Simulation summary

1. Sn2CdO3 (space group Pmn21, #31): rev-vdW-DF2 energy of formation -1.19 eV/atom
2. MgSc2N (space group P63/mmc, #194): MACE-MPA-0 (machine-learned potential) energy of formation -0.96 eV/atom
3. Ba5BiPO2 (space group Cm, #8): PBEsol energy of formation -1.70 eV/atom
4. ReTiS4 (space group R3m, #160): rev-vdW-DF2 energy of formation -0.89 eV/atom
5. Cs4HClBr2 (space group P2/m, #10): r2SCAN-L energy of formation -1.61 eV/atom
6. CrPt3 (space group P63/mmc, #194): MACE-MPA-0 (machine-learned potential) energy of formation -0.21 eV/atom
7. ScHf2TiC4 (space group P2/m, #10): r2SCAN energy of formation -0.93 eV/atom
8. RuPt2AgRh4 (space group R-3m, #166): PBEsol energy of formation 0.36 eV/atom
9. PtCu6Ga (space group P-6m2, #187): PET-OMat-S (machine-learned potential) energy of formation -0.11 eV/atom
10. Ni12AlAs3 (space group P4/mmm, #123): SevenNet-0 (machine-learned potential) energy of formation -0.24 eV/atom
11. BaAgCuSb2 (space group P4/nmm, #129): AM05 energy of formation -0.52 eV/atom
12. NTe (space group P-6m2, #187): HSE06 (remark: doubtful: it includes the strain energy of another functional's geometry) energy of formation 1.76 eV/atom